We ran transition-state theory on rev-vdW-DF2//r2SCAN+rVV10 on the reaction Hf(MeCp)2Me2 → Hf(MeCp)2Me* + Me* (Hf(MeCp)2Me2 = dimethylbis(methylcyclopentadienyl)hafnium) on clean Cu(111) (in-plane cell area 1.48 nm², pressure of the gas 10 Pa) (remark: this method missed its lab check on sticking probabilities; the product can fall back, so it assumes a further step that takes 1 s) and found that its log10 of the net rate per site in s⁻¹ at 150 °C, ignoring competing reactions is -6.8, its log10 of the net rate per site in s⁻¹ at 250 °C, ignoring competing reactions is -8.2, its log10 of the net rate per site in s⁻¹ at 350 °C, ignoring competing reactions is -9.1 and its log10 of the net rate per site in s⁻¹ at 450 °C, ignoring competing reactions is -9.8. We ran transition-state theory on r2SCAN+rVV10 on the reaction Ru(tmm)(CO)3 → Ru(tmm)(CO)2* + CO* (Ru(tmm)(CO)3 = tricarbonyl(trimethylenemethane)ruthenium) at a full inhibitor layer of butyl(dimethylamino)dimethylsilane (bound by SiMe2(nBu)(NMe2) → SiC8H20N* + ½ H2; 1.9 per nm²), less one molecule per cell, on clean Ru(0001) (in-plane cell area 1.57 nm², pressure of the gas 10 Pa) (remark: not checked against measurements; the product can fall back, so it assumes a further step that takes 1 s; with estimated vibrations) and found that its log10 of the net rate per site in s⁻¹ at 150 °C, ignoring competing reactions is -1.8, its log10 of the net rate per site in s⁻¹ at 250 °C, ignoring competing reactions is -1.4 and its log10 of the net rate per site in s⁻¹ at 350 °C, ignoring competing reactions is -1.2.